First-principles data

Crystal & Space group & Functional & Result \\
\hline
Cr$_2$MgS$_4$ & P-3m1 & r2SCAN+rVV10 & 3d-projected electron count per Cr site in the occupied bands 4.7; centroid of the occupied Cr 3d PDOS (E$_{VBM}$ = 0) -2.66 eV; 3p-projected electron count per S site in the occupied bands 4.8; centroid of the occupied S 3p PDOS (E$_{VBM}$ = 0) -3.65 eV \\
La$_2$Na$_3$Te$_6$U & C2/m & r2SCAN+rVV10 & lanthanum electric field gradient (V$_{zz}$) 1.34 ×10²¹ V/m²; La quadrupolar asymmetry parameter η$_Q$ 0.10; absolute value of eQV_zz/h at the lanthanum nucleus 6.65 MHz; highest NQR transition frequency for La 1.42 MHz \\